compound, space group, theory, remark, result
half-Heusler ZrPdSn, -, mBJ, -, theoretical Tran–Blaha modified Becke–Johnson (TB-mBJ) electronic band gap 0.45 eV
SrSe7O15, Pm, r2SCAN+rVV10, -, net magnetization 0.00 μ_B/atom
LiNbF6, R-3, r2SCAN, -, shear modulus G 18.6 GPa; Young's modulus E 37 GPa
KLi2CuSe2, P4/nmm, r2SCAN, -, theoretical minimum vertical gap between the valence and conduction bands 1.67 eV
Hf5TaGa4, P4/m, r2SCAN, -, ΔEf -0.50 eV atom⁻¹
Co2Ni2PdZn5, P4/mmm, r2SCAN, -, atomic volume 12.3 Å³ per atom
ScPdAs, F-43m, r2SCAN+rVV10, -, bulk modulus 122 GPa
Ni2(BO3)F, Pna21, r2SCAN+U, the magnetic order is undecided, max. atomic moment 1.72 μB; saturation magnetization 0.00 T; magnetic energy difference ΔE = E_other − EFM (lowest-energy other order) -6 meV per magnetic atom
Sr3Fe2O5Br2, I4/mmm, "r2SCAN linear response, mean field", -, mean-field Néel temperature T_N from linear-response theory 1191 K
K2CrCl4F2, C2/m, r2SCAN+U, -, current spin polarization along the optimal direction 0.0 %; largest altermagnetic band splitting 0.00 eV; average AM spin splitting 0.000 eV
Lu4B2O9, P1, HSE06, -, net magnetization 0.00 μ_B/atom
B1 TlCl, -, r2SCAN+rVV10, -, net magnetization 0.00 μ_B/atom
Ti3Ni3GaSi2, P-62m, PBE, -, atomic volume 13.6 Å³ per atom
RaBaFeWO6, I-4m2, r2SCAN+U, -, atomic volume 13.9 Å³ per atom
GeH4, C2/c, r2SCAN+rVV10, -, atomic volume 9.1 Å³ per atom
Li2TiAg2, P4/nmm, r2SCAN, -, density 5.57 g/cm^3; signed distance to the hull of all other phases (positive above) 24 meV atom⁻¹; cohesive energy 2.82 eV atom⁻¹; density of states at the Fermi level 0.43 per eV per atom